- Sn6Si5C (Cm): DFT (LDA) N(E) within ~0.4 eV of EF 0.159 states/eV per atom
- AlIrSc2 (#225), substitutional yttrium on the scandium site (Y_Sc), 1 in 16: HSE12s N(E) within ~0.4 eV of EF 0.293 states/eV per atom
- Y2Ni4GeSb3 (C222), Mn substituting for Ni (site 2 of 3), 1 in 12: DFT (PBEsol) N(E) within ~0.4 eV of EF 0.503 states/eV per atom, DOS spin polarization near EF -8.28 %, total spin magnetic moment of the cell 2.994 Bohr magnetons, largest on-site spin moment 2.868 Bohr magnetons
- Pd2NiF8 (C2/m): DFT (PBEsol) (remark: not the ground state) N(E) within ~0.4 eV of EF 0.528 states/eV per atom, DOS spin polarization near EF -29.73 %, Hill shear modulus 27.25 GPa, polycrystalline Young's modulus (Hill) 72.13 GPa, largest on-site spin moment 1.604 Bohr magnetons, Poisson's ratio (Voigt–Reuss–Hill average) 0.323
- NiPt2Fe6Mn (#99), substitutional chromium on the iron site (Cr_Fe) (next to 8 Fe and 4 Ni), 4.17% Cr: DFT (r2SCAN) N(E) within ~0.4 eV of EF 0.737 states/eV per atom, DOS spin polarization near EF -3.48 %, total spin magnetic moment of the cell 79.55 Bohr magnetons, largest on-site spin moment 3.173 Bohr magnetons
- Mn5Si3 (#193), substitutional iron on the manganese site (Fe_Mn) (15-fold site), 1 in 20: hybrid DFT (HSE06) N(E) within ~0.4 eV of EF 0.254 states/eV per atom
- GdTe3 (gadolinium tritelluride), substitutional bromine on the tellurium site (Br_Te) (6-fold site) in a sheet, 1 in 24: hybrid DFT (HSE06) N(E) within ~0.4 eV of EF 0.191 states/eV per atom, total spin magnetic moment of the cell 55.81 Bohr magnetons, largest on-site spin moment 7.092 Bohr magnetons
- FeSn2 (iron distannide) (#140), substitutional niobium on the iron site (Nb_Fe), 25% Nb: HSE12s (remark: not the ground state) N(E) within ~0.4 eV of EF 0.427 states/eV per atom, DOS spin polarization near EF 2.94 %, total spin magnetic moment of the cell 8.156 Bohr magnetons, largest on-site spin moment 3.433 Bohr magnetons
- Ni2TaS3 (#11): MS-PBEl N(E) within ~0.4 eV of EF 0.574 states/eV per atom
- ordered ScSe0.25S0.75 (#221), neutral scandium vacancy (V_Sc) (next to 4 S and 2 Se), 32-atom cell: OFR2 N(E) within ~0.4 eV of EF 0.556 states/eV per atom
- Al9NiRu2Ti4 (#99), neutral titanium vacancy (V_Ti) (site 4 of 4), 32-atom cell: HSE12s N(E) within ~0.4 eV of EF 0.467 states/eV per atom
- FeY2C4 (#72), neutral carbon vacancy (V_C) (7-fold site), 28-atom cell: DFT (r2SCAN) N(E) within ~0.4 eV of EF 0.326 states/eV per atom
- RhWNb6 (#200), neutral tungsten vacancy (V_W), 32-atom cell: r²SCAN+SOC N(E) within ~0.4 eV of EF 0.995 states/eV per atom
- In12GaSn3 (P4/mmm): DFT (PBEsol) (remark: doubtful) N(E) within ~0.4 eV of EF 0.497 states/eV per atom
- PtNbS2Se2 (#8): GAM N(E) within ~0.4 eV of EF 0.508 states/eV per atom
- Ga3LaMg9 (#2), substitutional lead on the magnesium site (Pb_Mg) (12-fold site), 1 in 18: hybrid DFT (HSE06) N(E) within ~0.4 eV of EF 0.351 states/eV per atom
- MoNb2Ta2Se10 (#8), substitutional antimony on the selenium site (Sb_Se) (site 8 of 10), 1 in 30: rVV10 N(E) within ~0.4 eV of EF 0.620 states/eV per atom
- ordered Ta0.5Nb0.5CoCu (#8), neutral cobalt antisite on the niobium site (Co_Nb) (next to 3 Co, 9 Cu, 1 Nb and 3 Ta), 36-atom cell: vdW-DF3-opt1 N(E) within ~0.4 eV of EF 1.114 states/eV per atom
- USeTe (Pnma): hybrid DFT (HSE06) N(E) within ~0.4 eV of EF 0.114 states/eV per atom, DOS spin polarization near EF 53.14 %, largest on-site spin moment 1.970 Bohr magnetons
- mitrofanovite Pt3Te4 (R-3m): HSE12s N(E) within ~0.4 eV of EF 0.277 states/eV per atom
- Ni2Cu5MnCa4As8 (#121): DFT (PBEsol) N(E) within ~0.4 eV of EF 0.363 states/eV per atom, DOS spin polarization near EF 25.93 %, largest on-site spin moment 2.648 Bohr magnetons, mixing enthalpy with respect to P-4m2 Ca2Cu3NiAs4 and P-4m2 Ca2Mn3NiAs4 -27.05 meV/atom
- Sn2Cu2AgNi3 (#115), substitutional zinc on the silver site (Zn_Ag), 1 in 4: r²SCAN+SOC N(E) within ~0.4 eV of EF 0.487 states/eV per atom
- Y2NiZn (Fm-3m), Cu substituting for Ni, 25% Cu: DFT (PBEsol) N(E) within ~0.4 eV of EF 0.770 states/eV per atom
- 1T-niobium disulfide, substitutional magnesium on the niobium site (Mg_Nb), 11.1% Mg: r²SCAN+D3(BJ)-ATM N(E) within ~0.4 eV of EF 0.422 states/eV per atom